DFT results

Crystal & Space group & Case & Theory & Remark & Result \\
\hline
amorphous InZnO_x (In/Zn = 1/3) & - & Zn atom (bonded to 4 O; 3.49 Å from the defect) at interstitial H (charge -1; as a hydroxyl; nearest metals In at 2.4 Å, Zn at 2.5 Å, Zn at 2.6 Å, Zn at 2.8 Å and Zn at 2.9 Å) & LAK on r²SCAN geometries & such values missed their lab check; a learned potential made the glass; it may ionize in a larger cell; metals trap two of the electrons, and in HSE06 such forms are almost never as stable as charge +1; includes a lasting rearrangement of the glass & ⁶⁷Zn quadrupolar coupling constant C_Q 19.0 MHz \\
free-standing Hf₀.₅Zr₀.₅O₂ slab (parent phase: tetragonal P42/nmc, orientation: (101), cation layers: 5) & - & hkl relative to a 3.6 Å × 3.6 Å × 5.2 Å cell, alternating Hf and Zr cation planes, each surface covered with 2 H₂O per 45 Å² cell & one-shot HSE06 on r²SCAN+rVV10 orbitals and geometries & not checked against measurements; it may have no barrier to the lower form; only metastable & energy measured from the monoclinic (P21/c) bulk and a reservoir of free H₂O at 0 K 207.6 meV per cation \\
BaIn2 & Imma & r2SCAN structure, axes a < b < c & r²SCAN + Boltzmann transport with a constant mean free path & this method missed its lab check; the bands' parts of the mean Hall coefficient nearly cancel, so unequal scattering could change even its sign & normal Hall coefficient at 295 K (low field along a, negative for n-type conduction) 9.10 ×10⁻¹⁰ m³/C; low-field Hall coefficient R_0 for H ∥ b at T = 295 K 15.5 ×10⁻¹⁰ m³/C; ordinary weak-field Hall coefficient at 295 K with the field along the c axis (negative for electron-like carriers) 4.06 ×10⁻¹⁰ m³/C; orientation-averaged normal Hall coefficient at 295 K (low field, negative for n-type conduction) 9.55 ×10⁻¹⁰ m³/C \\
4H-SiC & P6₃mc & missing carbon atom (V_{C}), at a cubic (k) C lattice site, total spin moment 0 μB in the +2 charge state and 1 μB in the +1 charge state & r²SCAN + one-dimensional multiphonon theory with HSE06 coupling & from an extrapolated curve; other routes probably dominate; such values missed their lab check badly, and real capture can be far faster & electron capture cross section by direct multiphonon emission at 300 K for the defect in charge state +2 1.5e-18 cm² \\
Mo(110) with one threefold-site O atom per two top-layer Mo atoms (2×1 periodicity) & - & O atom (in OH; bonded to H, and to 3 Mo of the surface; one of 2 alike) of reacted H2O2 (split into 2 × OH (on Mo)), areal coverage of 0.89 per square nanometer & r²SCAN ΔSCF on r²SCAN+rVV10 geometries & other products may be lower & Fermi-referenced O 1s XPS binding energy calibrated to a single measured peak 532.11 eV \\
monolayer of SnSe isostructural with SnS & - & in a form with no polar shift, on the polar form's lattice & HSE06 on r²SCAN+rVV10 geometries & not checked against measurements & ΔE vs. the polar structure 68.54 meV per 4-atom cell \\
InGaZnO₄ in a low-density amorphous state at 5.53 g/cm³ & - & O atom (bonded to 2 Ga and 1 Zn; 3.79 Å from the defect) at interstitial H (charge +1; as a hydroxyl; nearest metals Zn at 2.4 Å, Ga at 2.6 Å, Ga at 2.6 Å, In at 3.1 Å and Zn at 3.2 Å) & LAK on r²SCAN geometries & such values missed their lab check; a learned potential made the glass & ¹⁷O QCC (C_Q) -4.08 MHz \\
aqueous-phase scission of the aluminum–oxygen bond in AlF₂(H₂O)-OAl(OH)₂(H₂O) (a molecular model for Al₂O₃) by H₂O₂ (whose oxygen–oxygen bond stays intact) & - & 3 additional explicit water molecules, 1 M etchant, pathway in which the metal first binds the incoming group & ωB97M-V/SMD//B3LYP-D4 & this method missed its lab check; includes the metal's uptake of water; the metal may hold too few waters; forms with a further bridge, which can be much lower, were left out & Gibbs free energy of the reactant complex relative to the separated reactants at 25 °C -12.6 kJ/mol; G(TS1) − G(separated reactants) for Al–O formation at 25 °C -4.0 kJ/mol; relative free energy ΔG of IM1 at 25 °C (bond still intact, new ligand other than water at the metal centre, separated reactants taken as zero) -8.6 kJ/mol; ΔG‡ of TS2 (2 H transfers) measured from the separated reactants at 25 °C 7.9 kJ/mol; Gibbs free energy change at 25 °C from the separated reactants to the second intermediate, with the bond intact and a new non-water ligand on the metal center 3.6 kJ/mol; ΔG‡ for Al-O bond cleavage via TS3 measured from the separated reactants at 25 °C 40.7 kJ/mol \\